Computed values

At the B3PW91 level, BaTiO3 (Amm2) (+1.12% shear strain between [100] and [001]) shows a calculated energy gap of 4.11 eV. Measurements on BaTiO3 (P4mm) find a band gap of 3.2 eV (undoped).
At the LDA level, CaZn₂P₂ (#164) shows a calculated energy gap of 0.64 eV.
According to HSE06+D3(BJ), GaAlTeS (#156) (-0.8% biaxial strain in the (0001) plane) has a calculated energy gap of 1.49 eV.
At the HSE12s+SOC level, Pb₄CdSTe₄ (#160) (+3.6% shear strain between [11-20] and [1-100]) shows a calculated energy gap of 0.47 eV.